First-principles data

monoclinic MoWRu₂Ni₄Si₁₀ in C2, No. 5
functional: r2SCAN
mean bond length between the Mo site and its 4 nearest neighbours: 2.437 Å